The (10-10) facet of americium(III) chloride (AmCl<sub>3</sub>) in P6<sub>3</sub>/m (12.7 Å slab) was studied in GAM, where its largest local spin magnetic moment μ<sub>spin</sub> equals 6.192 μB.

SrCa<sub>3</sub>SiGe in Pm was studied in LDA (remark: doubtful: it includes the strain energy of another functional's geometry), where its enthalpy of mixing ΔH<sub>mix</sub> from the Pmc21 end members SrCa<sub>3</sub>Ge<sub>2</sub> and SrCa<sub>3</sub>Si<sub>2</sub> equals -0.197 meV per atom.

Within HSE, a scandium-for-yttrium substitution in La<sub>2</sub>Y<sub>2</sub>Lu<sub>2</sub>O<sub>9</sub> in P-3m1 (1 out of 6) is found to have an a-axis lattice constant of 3.714 Å, a c-axis lattice parameter of 17.77 Å, an average nearest-neighbor distance at the 7-coordinate dopant site of 2.413 Å and an atomic volume change ΔΩ/Ω<sub>0</sub> of -0.254 %.

the Mg<sub>4</sub>RhCu(100) surface in I422 (9.5 Å slab) was studied in r²SCAN, where its mean nearest-neighbor separation equals 2.616 Å, its slab thickness between the outermost nuclei equals 8.292 Å and its min. internuclear distance equals 2.584 Å.

Within optPBE-vdW, molybdenum mononitride (MoN) in P3m1 is found to have a density of states within about 0.4 eV of the Fermi energy of 0.575 states/eV per atom.

the Co<sub>4</sub>PdAl<sub>5</sub>(110) surface in P4/mmm (4.0 Å slab) was studied in HISS, where its calculated electronic band gap equals 0.00 eV.

The neutral barium self-interstitial in BaAu<sub>2</sub>GeSn in P4/nmm (30-atom cell, chemical potentials of the pure elements) was studied in r²SCAN, where its defect formation enthalpy ΔH<sub>f</sub> equals 2.15 eV.

ordered InAs<sub>0.75</sub>Sb<sub>0.25</sub> in P1 was studied in B3LYP (remark: doubtful: the k-mesh, or the interpolation on it, may be too coarse), where its calculated max. energy gap near E<sub>F</sub> equals 0.549 eV and its calculated electronic gap between occupied and empty levels equals 0.549 eV.

Within GGA-PBEsol, PtCu3Al4 in Im-3m is found to have a R at 589 nm of 69.09 %, a refractive index n (λ = 589 nm) of 2.954, an absorption index k at 589 nm of 4.753 and an absorption index k at 193 nm of 2.058.

Within GGA-PBEsol, the (100) surface of Au2Cu2SnSb in I4mm (6.2 Å film) is found to have a surface energy of 0.90 J m-2.

Neutral lithium in an interstitial position in NbSn<sub>2</sub>S<sub>6</sub> in R-3 (36-atom supercell) was studied in TM, where its density of states within about 0.4 eV of the Fermi energy equals 0.247 states/eV per atom.

Sc substituting for Nb (site 3 of 3) in Nb7Au in P4/mmm (1 in 28) was studied in r²SCAN, where its substitution energy E<sub>sub</sub> equals 0.03 eV.